Computed values

With r2SCAN+U, we obtain for Mn3Cr3Sn2O16 [Cm] an elastic modulus c11 of 278 GPa, an elastic modulus c12 of 95.6 GPa, an elastic modulus c13 of 85.4 GPa, an elastic modulus c22 of 279 GPa, an elastic modulus c23 of 87.0 GPa and an elastic modulus c33 of 202 GPa.